DFT results

r²SCAN+D3(BJ) predicts that a sheet of rhombohedral Bi2Se3 (R-3m) (1 layer) has an E_vac − E_CBM of 5.0 eV. Experiment gives SnO2 (P42/mnm) an electron affinity of 4.8 eV. r2SCAN meta-GGA gives the (1 0 0) rutile tin(IV) oxide surface (film thickness 12.1 Å) an E_vac − E_CBM of 6.3 eV.